DFT results

The (101) surface plane of dimolybdenum nitride (space group I4_1/amd) was studied in r²SCAN+rVV10, where its specific surface energy equals 2.69 J/m2.
The (001) surface of La2ON (space group P4/mmm) was studied in DFT-r2SCAN, where its specific surface energy equals 0.80 J/m2.